Calculated properties

[MACE-MPA-0 (machine-learned potential)] Al2Ga2N3P in Cmm2, no. 35: bulk modulus = 122 GPa
[r2SCAN] TiNbVBi in I4/mmm, -1% biaxial strain in the (100) plane: lattice constant c = 11.85 Å, density = 9.268 g/cm³, mean distance to the nearest neighbour = 2.774 Å, shortest distance from Bi to its first shell of neighbours = 2.921 Å, longest distance from Bi to its first shell of neighbours = 2.968 Å, strain normal to the (100) plane = 0.788 %
[PET-OMAD-S (machine-learned potential)] SiSn in P-6m2, no. 187, P = 3 GPa: volume = 25.6 Å³ per atom
[HSE06] CsNaLiSb in R3m: volume = 38.4 Å³ per atom
[SevenNet-0 (machine-learned potential)] Cd3Hg2SeTe4 in R3m, -2.4% biaxial strain in the (10-10) plane (remark: without LO-TO splitting): highest zone-center phonon frequency = 150 cm⁻¹
[HSE06] LuN4Zr3 in Pm-3m, no. 221: density of states within about 0.2 eV of the Fermi level = 0.216 states/eV per atom
[r²SCANh] Ag2AlGaSSe3 in P1: volume = 23.8 Å³ per atom
[PBEsol] RbTaF6 in Fm-3m, +2% uniaxial strain along [111]: volume = 26.2 Å³ per atom